DFT results

MnPtSe3S (Pm), spins up-up-down / optB86b-vdW / net moment: 0.15 μB/atom
PdSi (Pm-3m), at 3 GPa / HSE12 / calculated band gap: 0.00 eV; vs expt.: PdSi (B31, Pnma) at ambient pressure: band gap 0 eV (a metal, no gap)
RhPdO2 (R-3m) / SOGGA / volume: 11.7 Å³/atom
Ru3Ge (Fm-3m), on the lattice of Fe3Ge / WC / net moment: 0.00 μB/atom
stannite Cu2CdGeSe4 (I-42m) / vdW-DF2 / reflectance at 589 nm: 27.11 % / refractive index at 589 nm: 2.628 / extinction coefficient at 589 nm: 1.122 / refractive index at 193 nm: 1.572 / extinction coefficient at 193 nm: 1.865
gurimite (Ba3V2O8) / DFT (PBEsol) / hole mass (harmonic mean over directions): 2.186 m_e
Ta2PdNi3Al2 (P3m1) / DFT-LDA (remark: doubtful: the average over energy may be far from the value at the Fermi level itself, and can even change the other way) / density of states within about 0.2 eV of the Fermi level: 0.544 states/eV per atom
AuPbTeF (P4/nmm) / DFT (PBEsol) / shear modulus (Hill average): 22.18 GPa / Young's modulus (Hill average): 59.81 GPa / elastic constant C11: 105.5 GPa / elastic constant C12: 50.57 GPa / elastic constant C13: 55.24 GPa